With r²SCAN, we obtain for tetragonal CaAg2HfO4 [P42/nnm] a net moment of 0.0 μB per atom.
Calculations on tetragonal V6ZnSn [I41/amd] with r²SCAN yield a net moment of 0.0 μB per atom.
With r²SCAN, we obtain for orthorhombic Ca2NiAg [Cmcm] a net moment of 0.0 μB per atom.
With r²SCAN, we obtain for Na3In2 [P4132] a net moment of 0.0 μB per atom.